Simulation summary

trigonal YSiTe3 (space group #162), isolated sheet, 2 layers; r2SCAN+rVV10; theoretical minimum direct band gap 1.343 eV
trigonal In2Al4P3As3 (space group #156), Ga incorporated on the In sublattice (Ga_In) (next to 3 As and 1 P), 1 in 8; r2SCAN meta-GGA; ΔE_sub -0.4 eV
cubic Sc4SeS3 (space group #221), Hf incorporated on the Sc sublattice (Hf_Sc) (next to 6 S), 1 in 16; HSE06 hybrid DFT; DOS near E_F (about ±0.4 eV) 0.446 states/eV per atom
tetragonal Ba2AuO4 (space group #139), (001)-oriented surface, 12.9 Å film; r2SCAN meta-GGA (remark: doubtful); work function 3.1 eV
monoclinic Ba2Hf3O8 (space group #12), (110)-oriented surface, 17.1 Å film; TM (remark: doubtful: it includes the strain energy of another functional's geometry); E_surf 1.0 J m⁻²
B3 MgSe, Si incorporated on the Mg sublattice (Si_Mg), 3.7% Si; DFT (PBEsol); theoretical E_LUMO − E_HOMO 0.849 eV
hexagonal LuIrAl (space group #189); PET-OMat-S (machine-learned potential); atomic volume 18 Å³ per atom
rhombohedral Zr7CrN8 (space group #166), neutral antisite Cr on the Zr sublattice (Cr_Zr) (site 1 of 4), 48-atom cell; PBEsol+DMFT; largest paramagnetic-state d-shell local moment at long times 2.518 Bohr magnetons; highest instantaneous on-site magnetic moment of the d electrons 2.814 Bohr magnetons
monoclinic ScBi3Se6 (space group #11), (010)-oriented surface, 6.0 Å film; DFT-LDA; electron affinity 4.5 eV
monoclinic Sc6As3Sb2Bi (space group #12); r2SCAN meta-GGA; a-axis length 17.66 Å; unit-cell edge length b 4.007 Å; cell parameter along the c axis 8.117 Å; mass per unit volume 5.650 g/cm3; average nearest-neighbour interatomic distance 2.799 Å; β angle of the conventional unit cell 104.4 degrees
triclinic GaAl7Sb8 (space group #1), neutral Al vacancy (V_Al) (site 2 of 7), 48-atom cell, from the pure elements; DFT (PBEsol) (remark: doubtful); formation enthalpy 2.5 eV
cubic Ti6Rh7Al16 (space group #225), Ni incorporated on the Rh sublattice (Ni_Rh) (site 1 of 2), 1 in 7; r2SCAN meta-GGA; a-axis length 12.00 Å; doped-site bond distance d_avg, averaged over the 8 nearest neighbours 2.453 Å; relative variation of the volume per atom -1.045 %
Ba2WAlO6 (space group Fm-3m), Zn substituting for Al, 1 in 4; r2SCAN+SOC; DOS near E_F (about ±0.4 eV) 0.343 states/eV per atom
Sb5Se8 (space group F-43m), (001) surface, 5.8 Å film; HSE06 hybrid DFT; DOS near E_F (about ±0.2 eV) 0.314 states/eV per atom
orthorhombic InGaAl3Sb5 (space group #44), (010)-oriented surface, 8.8 Å film; PBEsol+D3(BJ); ionization potential (IP) 4.7 eV
ZrSiP2 (space group Pm); HISS; bulk modulus 130 GPa